Simulation summary

amorphous In-Ga-Zn-O (In:Ga:Zn = 10:1:1), O atom (bonded to 4 In at 2.13 to 2.30 Å), pristine, quenched model 6
functional: DFT (r2SCAN)
remark: such values missed their lab check; a learned potential made the glass
quadrupole coupling C_Q of ¹⁷O: -1.27 MHz
field-gradient asymmetry η: 0.43

NH3-assisted hydrolysis of the Si–O bond in the silicon oxynitride cluster model Si(NH2)2(OH)-OSiH3 in aqueous solution, plus 3 explicit H2O, etchant conc. 1 M, proceeding associatively
functional: ωB97M-V/C-PCM//B3LYP-D4
remark: this method missed its lab check
Gibbs energy of the product complex relative to the separated reactants (25 °C): 47.8 kJ/mol

the reaction cyclo[CH(SiI2)CHCHCHCH]* → cyclo[CH(SiI)CHCHCHCH]* + I* on Mo/Si-terminated tetragonal MoSi2(110)
functional: RPBE//rev-vdW-DF2
remark: not checked against measurements
reaction energy (each species adsorbed separately): -0.07 eV

reaction SiH3CH3* → CH3* + SiH3* on Si-terminated IrSi(011) (axes b < a < c) precovered with 5.1 F per nm², supercell area of 1.57 nm²
functional: harmonic transition-state theory on r²SCAN+rVV10//rev-vdW-DF2
remark: the same calculation in rev-vdW-DF2 missed its lab check on clean surfaces' barriers; the barrier may be too high, as the path starts above the reactants' lowest state; the surface itself rearranges; the layer rearranges into a higher form than its reference, and a lower one may exist
log10 of the backward rate constant in s⁻¹ (300 °C, per site at unit coverages): -22.5
log10 of the reaction probability per collision from the gas (300 °C, if the layer doesn't block it): -24.8

gaseous Sc(OEt)3, name: triethoxoscandium
functional: G0W0@ωB97X-D3(BJ)//ωB97X-D3(BJ)
remark: not checked against measurements
binding energy of occupied level 13 (counted from the highest, with levels of like energy grouped): 29.5 eV
binding energy of occupied level 14 (counted from the highest, with levels of like energy grouped): 38.4 eV

the reaction Ru(CH2CHCHCH2)(PhEt)* + O* → Ru(CH2CHCHCH2)* + cyclo[C(CH2CH3)(O)CHCHCHCHCH]* on Ru(0001), PhEt: ethylbenzene
functional: RPBE//rev-vdW-DF2
remark: a bond is so stretched that an adsorbate may be little more than its pieces; the saddle is only one stage's, and another may be higher; a lower path, on which other bonds change too, may exist; the barrier may be far too high, as the path may not begin at the reactant's lowest pose; the path may not begin at the reactant's pose; DFT didn't follow the whole path
activation barrier from the separately adsorbed reactants: 1.96 eV

bilayer of H-WSeTe (Se-W-Te from the bottom) in AbA BcB stacking, atomic planes listed from the bottom, A/B/C for anions and a/b/c for cations
functional: optB86b-vdW
remark: not checked against measurements; sensitive to the choice of valence shells
interlayer spacing between the facing atomic planes: 3.297 Å

Ni(CH2CHCH2)2 on the Al/Ni-terminated (110) surface of NiAl at an initial H coverage of 10.7 atoms nm⁻², supercell area of 0.94 nm²
functional: rev-vdW-DF2
remark: this method missed its lab check on clean surfaces; the layer rearranges into a higher form than its reference, and a lower one may exist
adsorption energy (negative if bound): -0.78 eV
change in adsorption energy from the clean surface (positive if weaker): 0.18 eV

OsAl (space group Pm-3m), free-standing 0.78 nm thick (111) film, 9 atomic layers, both faces Al-terminated, 300 K, current along [1-21]
functional: PBEsol + non-self-consistent spin-orbit coupling on rescaled r²SCAN geometries
remark: not checked against measurements
ballistic conductance per width (Fermi level shifted by -0.2 eV): 7.13 G₀/nm
ballistic conductance per width (Fermi level shifted by -0.1 eV): 7.16 G₀/nm
ballistic conductance per width (Fermi level shifted by +0.1 eV): 6.93 G₀/nm
ballistic conductance per width (Fermi level shifted by +0.2 eV): 5.58 G₀/nm

zirconium boride (ZrB2) (space group P6/mmm), Bi diffusion by exchange with a vacancy, substitutional on the Zr site, paired with V_Zr
functional: DFT (r2SCAN)
Bader charge of Bi (in the lowest state): 0.89 e
magnetic moment of Bi (in the lowest state): 0 μB
relaxation volume (in the lowest state): 4.1 Å³
shortest Bi-B distance (in the lowest state): 2.49 Å
shortest Bi-Zr distance (in the lowest state): 3.02 Å

SiH4* → SiH3* + H* on Ni/Si-terminated NiSi(111) with 0.6 iPr-dad per nm², 1.54 nm² cell, iPr-dad: 1,4-diisopropyl-1,4-diazabutadiene
functional: harmonic transition-state theory on RPBE//rev-vdW-DF2
remark: the reactant is unbound in this method, so this means little
log10 of the forward rate constant in s⁻¹ (200 °C): 7.7
log10 of the forward rate constant in s⁻¹ (300 °C): 8.2
log10 of the forward rate constant in s⁻¹ (400 °C): 8.5

magnesium oxide (MgO), Ti_Mg-V_Mg complex, charge -1, spin 1/2, about Cs symmetry, nucleus: O with 1 Ti at 2.00 Å and 4 Mg at 2.00 to 2.11 Å, 2.0 Å from the atom with the most spin
functional: hybrid DFT (HSE06)
principal ¹⁷O hyperfine value (smallest in size): 5.39 MHz
principal ¹⁷O hyperfine value (middle in size): -5.53 MHz
principal ¹⁷O hyperfine value (largest in size): 6.71 MHz
core-polarization part of the isotropic ¹⁷O hyperfine coupling: 1.23 MHz